Computed values

[r2SCAN] Ga4LuTi2 (No. 139), +3.6% uniaxial strain along [001]: lattice constant a = 6.592 Å, lattice constant c = 5.638 Å, density = 7.451 g/cm³, mean distance to the nearest neighbour = 2.674 Å, shortest distance from Ga to its first shell of neighbours = 2.586 Å, longest distance from Ga to its first shell of neighbours = 2.992 Å; vs experiment: unstrained Ga4LuTi2 (YbMo2Al4 type, I4/mmm): a = 6.662, c = 5.484 Å